Calculated properties

At the GGA-PBEsol level, chemical (antisite) disorder in AlMo₃ (Pm3̄n) (chemical long-range order 0.50 on a scale from 0 for random to 1 for ordered) shows an RMS atomic displacement from lattice sites of 0.05 Å and a largest principal strain against the perfect crystal at equal volume (in any cell, uncertain by up to 2 points) of 0.3 %.